Simulation summary

r2SCAN + T-matrix and Boltzmann transport gives Al in an interstitial position in zinc oxide (q = +3, defect density 1×10²⁰ cm⁻³, without phonon-carrier scattering, orientational average) (remark: this method missed its lab check on dopants that give free carriers; the defect's scattering is probably a little low; rough, as an atom is too loosely held to be harmonic; its structure depends on the supercell's size) a reduction of the lattice thermal conductivity at 300 K of 59 % and an added thermal resistivity at 300 K of 30 m K/kW.
HSE06 (partly with r2SCAN force constants) + T-matrix and Boltzmann transport predicts that Fe at the Si position in zinc-blende Ge$_{0.5}$Si$_{0.5}$ (ordered approximant, q = -2 defect with 4 unpaired e⁻, 1E20 defects/cc, free-carrier scattering not included) (remark: the same calculation in r2SCAN missed its lab check on dopants that give free carriers; leaves out scattering by the defect's spin or reorientation; the real, disordered material conducts heat much less well) has a reduction of the lattice thermal conductivity at 300 K of 65 % and an added thermal resistivity at 300 K of 14 m K/kW.
HSE06 (partly with r2SCAN force constants) + T-matrix and Boltzmann transport gives Pt at the Ga position in indium gallium zinc oxide (R3m, No. 160) (ordered supercell, q = 0, 1 unpaired e⁻, 1×10²⁰ defects/cm³, averaged over all directions) (remark: the same calculation in r2SCAN missed its lab check; leaves out scattering by the defect's spin or reorientation; the real, disordered material conducts heat much less well; probably a little high, from the phonon mesh) a reduction of the lattice thermal conductivity at 300 K of 32 % and an added thermal resistivity at 300 K of 19 m K/kW.
HSE06 (partly with r2SCAN force constants) + T-matrix and Boltzmann transport predicts that Fe at the Sn position in cassiterite (tin dioxide) (defect conc. 1E20/cm3, q = -1, 5 unpaired e⁻, directional avg., excl. free-carrier scattering) (remark: the same calculation in r2SCAN missed its lab check on dopants that give free carriers; the defect's scattering is probably a little low; leaves out scattering by the defect's spin or reorientation) has a reduction of the lattice thermal conductivity at 300 K of 8.0 % and an added thermal resistivity at 300 K of 1.8 m K/kW.